Simulation summary

With HISS, we obtain for an O vacancy near the interface of amorphous Al2O3 on β-Ga2O3(-201) (3.1 Å into the amorphous Al2O3 from interface 1) (remark: one site in one model; a metastable level in HSE06; the same calculation in HSE06 missed its lab check) a (+1/0) charge transition level above the VBM of β-Ga2O3 of 5.17 eV.